1. sodium mercury bromide NaHgBr3 (Pnma): the Bethe-Salpeter equation (on r²SCAN's bands) Bethe-Salpeter binding energy E_b of the first singlet exciton 0.880 eV, exciton singlet–triplet splitting 301.5 meV, lowest bright exciton oscillator strength for optimally polarised light 0.7 per nm³, total oscillator strength per unit volume of the lowest-energy bright exciton 0.25 per nm³, E(first non-dark singlet) − E(S_1) 10 meV, E(first bright exciton) − E(S_1) 10 meV